Simulation summary

[transition-state theory on HSE06-D3(BJ)//r2SCAN+rVV10] amorphous HfO2 with 6.7 OH per nm², carrying the product of O-H* + Ru(C6H6)(chd) → O-Ru(C6H6)(chd·H)*, reaction Ru(C6H6)(chd·H)* + H2 → Ru(chd·H)(H2)* + C6H6 (with the co-reactant's H-H bond parted), 1.19 nm² cell, gas at 10 Pa (remark: not checked against measurements; a lower path may exist; a structure isn't fully relaxed; one patch of a glass that a learned potential made; the saddle may be that of another motion; with estimated vibrations): log10 of the net turnover frequency in s⁻¹ at 150 °C, neglecting competing reactions = -12.6, log10 of the net turnover frequency in s⁻¹ at 250 °C, neglecting competing reactions = -9.5, log10 of the net turnover frequency in s⁻¹ at 350 °C, neglecting competing reactions = -7.5, log10 of the net turnover frequency in s⁻¹ at 450 °C, neglecting competing reactions = -6.0